[MACE-MPA-0 (machine-learned potential)] FeSi [P63/mmc], started as NiAs type: relative total energy (P213 phase taken as zero) = 137.2 meV/atom
[RPA@r2SCAN] nickel germanide [I4/mmm]: relative total energy (P213 phase taken as zero) = -29.02 meV/atom